{"formula": "cubic Rh", "sg": "Fm-3m", "case": "Co substituting for Rh at the (111) coherent twin boundary", "xc": "PBEsol on r2SCAN geometries", "remark": "not checked against measurements", "segregation energy (on the site nearest the fault plane, negative if bound) [eV]": -0.061, "segregation energy (on the lowest site near the fault, negative if bound) [eV]": -0.034}
{"formula": "cubic Si", "sg": "Fd-3m", "case": "C_Si at the (111) intrinsic stacking fault, charge 0", "xc": "HSE06 on r2SCAN geometries", "remark": "not checked against measurements", "segregation energy (on the site nearest the fault plane, negative if bound) [eV]": 0.044, "segregation energy (on the lowest site near the fault, negative if bound) [eV]": 0.000}
{"formula": "cubic Ru", "sg": "Fm-3m", "case": "N interstitial at the (111) ISF", "xc": "r2SCAN (VASP)", "remark": "not checked against measurements", "segregation energy (on the lowest site in the fault, negative if bound) [eV]": 1.050, "segregation energy (on the lowest site near the fault, negative if bound) [eV]": 0.112}
{"formula": "cubic AsGa", "sg": "F-43m", "case": "Bi_As at the (111) intrinsic stacking fault, charge 0", "xc": "r2SCAN (VASP)", "remark": "not checked against measurements", "segregation energy (on the site nearest the fault plane, negative if bound) [eV]": -0.036}
{"formula": "Mo", "sg": "Im-3m", "case": "Ta on Mo's site at the top of the slip by 1/2[11-1] on (112)", "xc": "r2SCAN meta-GGA", "remark": "not checked against measurements", "segregation energy (on the site nearest the fault plane, negative if bound) [eV]": 0.090, "segregation energy (on the lowest site near the fault, negative if bound) [eV]": 0.050}
{"formula": "cubic NTi", "sg": "Fm-3m", "case": "C_N at the unstable stacking fault along the 1/2[1-10] slip path on (110)", "xc": "PBEsol on r2SCAN geometries", "remark": "not checked against measurements", "segregation energy (on the site nearest the fault plane, negative if bound) [eV]": 0.461, "segregation energy (on the lowest site near the fault, negative if bound) [eV]": -0.061}
{"formula": "cubic Pt", "sg": "Fm-3m", "case": "Si_Pt at the (111) intrinsic stacking fault", "xc": "PBEsol on r2SCAN geometries", "remark": "not checked against measurements; a lower structure may be missing; may be too low, as whole planes slid", "segregation energy (on the site nearest the fault plane, negative if bound) [eV]": -0.486}
{"formula": "cubic GaP", "sg": "F-43m", "case": "Sb substituting for P at the (111) coherent twin boundary, a rotation twin, charge 0", "xc": "r2SCAN (VASP)", "remark": "not checked against measurements", "segregation energy (on the site nearest the fault plane, negative if bound) [eV]": -0.031}